Simulation summary

LaCo2SiP (space group I4mm), Se_P, substitution level 1/5 by hybrid DFT (HSE06) → electronic DOS in a window of about ±0.4 eV centered on the Fermi energy 0.349 states/eV per atom, spin polarization near EF -9.32 %, total spin moment per cell 10.19 μB, highest spin moment of any atom 1.264 μB
Al4AsPSb2 (space group P2/m) by DFT-PBEsol → electronic DOS in a window of about ±0.4 eV centered on the Fermi energy 0.351 states/eV per atom, Al2AsSb–Al2PSb mixing energy (R-3m endmembers as reference) 4.103 meV/atom
Mn3TeO8 (space group C2/m) by DFT-PBEsol (remark: not the ground state) → electronic DOS in a window of about ±0.4 eV centered on the Fermi energy 0.377 states/eV per atom, spin polarization near EF -10.88 %, highest spin moment of any atom 2.701 μB
RbVSe2 (space group Fddd), neutral Vac_V (site 1 of 2), 32 atoms/cell by DFT-PBEsol → electronic DOS in a window of about ±0.4 eV centered on the Fermi energy 0.429 states/eV per atom, spin polarization near EF -18.40 %, total spin moment per cell 2.975 μB, highest spin moment of any atom 0.745 μB
Ca2AgAl7 (space group P-4m2), Cu substituting for Ag, 1 in 4 by DFT (r2SCAN) → electronic DOS in a window of about ±0.4 eV centered on the Fermi energy 0.235 states/eV per atom
YGa (space group Cmcm) by DFT (LDA) → electronic DOS in a window of about ±0.4 eV centered on the Fermi energy 0.833 states/eV per atom
CaLa2Pd3 (space group P4/mmm) by MVS → electronic DOS in a window of about ±0.4 eV centered on the Fermi energy 0.647 states/eV per atom
Ba2ScHfO6 (space group Fm-3m), neutral O_i, 30 atoms/cell by DFT-PBEsol → electronic DOS in a window of about ±0.4 eV centered on the Fermi energy 0.662 states/eV per atom
A15 V3Au (space group Pm-3n), Sb_Au, x_Sb = 12.5% by r2SCAN+D3(BJ)-ATM → electronic DOS in a window of about ±0.4 eV centered on the Fermi energy 1.235 states/eV per atom
Ti2W2C3 (space group R3m) by hybrid DFT (HSE06) → electronic DOS in a window of about ±0.4 eV centered on the Fermi energy 0.303 states/eV per atom
Nb2W2S7Te (space group P3m1), Sb_Nb (3-fold site), x_Sb = 16.7% by DFT (r2SCAN) → electronic DOS in a window of about ±0.4 eV centered on the Fermi energy 0.324 states/eV per atom
Hf6NO (space group P-31c) by mBEEF → electronic DOS in a window of about ±0.4 eV centered on the Fermi energy 0.518 states/eV per atom
Sc4AuZn3 (space group P4/mmm), Li substituting for Zn (site 3 of 3), 1 in 12 by DFT (r2SCAN) → electronic DOS in a window of about ±0.4 eV centered on the Fermi energy 0.677 states/eV per atom
IrRhIn2 (space group P4/mmm), Ag substituting for Rh, 1 in 8 by DFT (LDA) → electronic DOS in a window of about ±0.4 eV centered on the Fermi energy 0.475 states/eV per atom
Au14CuGe (space group Amm2) by r2SCAN+D3(BJ) → electronic DOS in a window of about ±0.4 eV centered on the Fermi energy 0.304 states/eV per atom
MgV2Ga4 (space group I4/mmm), neutral Ga vacancy, 28-atom cell by hybrid DFT (HSE06) → electronic DOS in a window of about ±0.4 eV centered on the Fermi energy 0.345 states/eV per atom
ordered Ta0.75Nb0.25W2 (space group P3m1) by r2SCAN+rVV10 → electronic DOS in a window of about ±0.4 eV centered on the Fermi energy 0.480 states/eV per atom
La2RhPt3Si4 (space group C222) by HSE12 → electronic DOS in a window of about ±0.4 eV centered on the Fermi energy 0.366 states/eV per atom
Nb2V2C3 (space group R3m), N_C (site 1 of 3), substitution level 1/12 by hybrid DFT (HSE06) → electronic DOS in a window of about ±0.4 eV centered on the Fermi energy 0.353 states/eV per atom
Fe2Ni7 (space group P-62m), Zn_Fe, substitution level 1/6 by DFT (r2SCAN) → electronic DOS in a window of about ±0.4 eV centered on the Fermi energy 0.889 states/eV per atom, spin polarization near EF -64.94 %, total spin moment per cell 26.9 μB, highest spin moment of any atom 2.952 μB
Hf3Zr3C4N2 (space group P-3m1), O substituting for N, 1 in 6 by DFT (LDA) → electronic DOS in a window of about ±0.4 eV centered on the Fermi energy 0.200 states/eV per atom
Au3In4 (space group C2/m), neutral Au vacancy (next to 1 Au and 7 In), 28-atom cell by DFT-PBEsol → electronic DOS in a window of about ±0.4 eV centered on the Fermi energy 0.397 states/eV per atom
Zr2TaNb3N2 (space group Imma) by DFT (r2SCAN) → electronic DOS in a window of about ±0.4 eV centered on the Fermi energy 0.680 states/eV per atom, ZrNb2N–ZrTa2N mixing energy (P4/nmm endmembers as reference) -0.134 meV/atom
Mg12RhIn3 (space group P4/mmm), Tl_In (site 2 of 2), substitution level 1/6 by optB88-vdW → electronic DOS in a window of about ±0.4 eV centered on the Fermi energy 0.437 states/eV per atom